Simulation summary

Q: What does r²SCAN+rVV10 give for the etch step (*NH)Si(CH3)3 + HF(g) → *NH2 + SiF(CH3)3(g) (HF breaking the last Si-N back bond) on single-silanol-terminated (101) surface of α-cristobalite SiO$_2$ with a hydroxyl density of 4.9 nm⁻² (computational cell spanning 1.63 nm² in the surface plane) (remark: not checked against measurements; a proton is already shared or passed in the adsorbed state)?
A: The binding energy of the reactant to the surface (negative if bound) is -0.87 eV.

Task: estimate the RPBE//r²SCAN+rVV10 result for the etch step (*Si)2(*SiF)GeF + HF(g) → (*Si)2GeF2 + *SiHF (HF breaking the Ge-Si dimer bond; Ge in place of the reacting Si atom) on Si(100)-(2×1), with one F on each dimer atom (1.18 nm² cell) (remark: not checked against measurements).
Answer: initial-state adsorption energy E$_{ads}$ (negative values indicate binding) -0.13 eV

Task: estimate the rev-vdW-DF2//r²SCAN+rVV10 result for the etch step (*Ge)2(*GeH)Ge(CH3) + HF(g) → (*Ge)2GeF(CH3) + *GeH2 (HF breaking the Ge-Ge dimer bond) on (2×1) Ge(100) with one hydrogen atom chemisorbed on each atom of the surface dimers (computational cell spanning 1.28 nm² in the surface plane) (remark: not checked against measurements).
Answer: binding energy of the reactant to the surface (negative if bound) -0.19 eV and E(product) − E(separated reactants) -0.31 eV